Simulation summary

Crystal; Case; Functional; Remark; Binding energy (positive if bound) relative to interstitial F 8.2 Å into the In0.5Ga0.5As (Fermi level at the VBM of In0.5Ga0.5As) [eV]; Binding energy (positive if bound) relative to interstitial F 8.2 Å into the In0.5Ga0.5As (Fermi level at mid-gap of In0.5Ga0.5As) [eV]; Binding energy (positive if bound) relative to interstitial F 8.2 Å into the In0.5Ga0.5As (Fermi level at the CBM of In0.5Ga0.5As) [eV]
V_As+F defect near the interface of a pseudomorphic In₀.₅Ga₀.₅As film on InP(001); 0.8 Å into the In0.5Ga0.5As from interface 1; r²SCAN; "one site in one model; its depth differs with its charge; not checked against measurements"; 1.87; 1.87; 1.87